Computed values

rVV10 gives a N substitutional on S (N_S) (site 2 of 6) in NbW₃S₆Te₂ (P3m1, no. 156) (1 out of 18) a density of states within about 0.4 eV of the Fermi energy of 0.385 states/eV per atom.